Simulation summary

hybrid DFT (HSE06) gives the (010) surface of SnSrS2 in Cm (11.7 Å thick) a conduction band minimum below the vacuum level of 2.07 eV.
HSEsol predicts that the (100) surface of dibarium trisilicate in P21/c (12.4 Å thick) has a conduction band minimum below the vacuum level of 1.09 eV.
DFT (r2SCAN) predicts that the (100) surface of Cs2PbBrI3 in Immm (8.8 Å film) has a conduction band minimum below the vacuum level of 3.02 eV.
DFT (r2SCAN) gives the (100) surface of AlGa4As5 in I-4 (13.5 Å thick) a conduction band minimum below the vacuum level of 3.68 eV.
HSEsol gives the (11-20) surface of PbScIO6 in P312 (5.4 Å thick) a conduction band minimum below the vacuum level of 4.37 eV.
hybrid DFT (HSE06) gives the (11-20) surface of InAl3P2Sb2 in R3m (4.2 Å film) a conduction band minimum below the vacuum level of 3.49 eV.
optB86b-vdW gives the (100) surface of TiHf2Mg3N6 in C2/m (19.8 Å thick) a conduction band minimum below the vacuum level of 3.20 eV.
DFT (PBEsol) predicts that the (001) surface of bismuth oxysulphide in Pnnm (9.5 Å thick) (remark: doubtful: this method may have relaxed the cell to another structure than the given one) has a conduction band minimum below the vacuum level of 4.33 eV.
SCAN+rVV10 gives the (100) surface of beta-silver gallate (8.2 Å thick) a conduction band minimum below the vacuum level of 5.21 eV.
optPBE-vdW gives the (110) surface of V2Y2O7 in C2/m (16.0 Å thick) a conduction band minimum below the vacuum level of 3.15 eV.
DFT (r2SCAN) predicts that the (110) surface of ScCrO4 in I41/amd (9.5 Å film) has a conduction band minimum below the vacuum level of 5.10 eV.
TM gives the (11-20) surface of Na2SrO2 in P-3m1 (7.5 Å film) a conduction band minimum below the vacuum level of 1.87 eV.
hybrid DFT (HSE06) gives a (110) film of HgZnS2 (about 8 Å thick (on the ordered crystal's own axes)) a conduction band minimum below the vacuum level of 3.99 eV.
hybrid DFT (HSE06) predicts that the neutral Mn_{Ca} defect in a sheet of MnCa2Br6 (cell size N_atoms = 27) has a conduction band minimum below the vacuum level of 2.90 eV.
DFT-LDA predicts that the (100) surface of Cd2SeTe in Pmn21 (4.5 Å film) has a conduction band minimum below the vacuum level of 3.66 eV.
DFT (r2SCAN) gives the (11-20) surface of ZnKP in P63/mmc (8.1 Å thick) a conduction band minimum below the vacuum level of 2.11 eV.
optPBE-vdW gives the (010) surface of Mg2Nb2O7 in C2/m (4.4 Å film) a conduction band minimum below the vacuum level of 2.97 eV.
r²SCAN+SOC predicts that the (11-20) surface of InScSe2 in R3m (3.8 Å thick) has a conduction band minimum below the vacuum level of 3.53 eV.
hybrid DFT (HSE06) predicts that the (11-20) surface of HgAsP in P3m1 (7.0 Å film) (remark: doubtful: this k-mesh is coarse for a metal) has a conduction band minimum below the vacuum level of 4.50 eV.
r²SCAN+SOC predicts that Sb substituting for Bi (site 1 of 2) in a sheet of SnGeBi4Te8 (12.5% Sb) has a conduction band minimum below the vacuum level of 4.82 eV.
r²SCAN+D3(BJ)-ATM predicts that the (11-20) surface of Zn3BeS2Se2 in R3m (9.5 Å thick) has a conduction band minimum below the vacuum level of 3.22 eV.
r²SCAN+D3(BJ)+SOC gives a nanosheet of Mo2S3Te in P2/m (layer count 2) a conduction band minimum below the vacuum level of 3.62 eV.
PBEsol+D3 predicts that the (110) surface of CdAg2SiS2Se2 in Fmm2 (8.5 Å thick) has a conduction band minimum below the vacuum level of 5.24 eV.
DFT-LDA gives a nanosheet of YTeBr in Pmmn (layer count 2) a conduction band minimum below the vacuum level of 4.38 eV.